crystal & theory & result \\
\hline
P2/c ScTaO$_{4}$(110)/P4$_{2}$/mnm GeO$_{2}$(100) junction & r2SCAN+rVV10 & work of separation per unit area 1.20 J/m²; shortest nearest-neighbour distance across the interface 1.89 Å; interface dipole (ID) -1.83 eV \\
P-4m2 CdZnTe2(100) [zincblende (110)] on P21/c SrBiO3(10-1) & r2SCAN+rVV10 & work of separation per unit area 1.08 J/m²; shortest nearest-neighbour distance across the interface 1.88 Å; interface dipole (ID) 0.74 eV \\
Pm-3m Ni3Si(100) on Cmcm HfTe5(010) & r2SCAN+rVV10 & work of separation per unit area 1.73 J/m²; shortest nearest-neighbour distance across the interface 2.35 Å; contact potential across the interface 0.48 eV \\
Al$_{3}$Sc(111) coating on Sn-terminated 211 MAX-structured Zr$_{2}$SnC(0001) & r2SCAN+rVV10 & interface separation energy 2.10 J/m²; adhesion work (no more than twice the surface energy of the metal) 2.10 J/m²; Young contact angle θ$_{Y}$ 67 deg; vertical distance across the interface 2.50 Å \\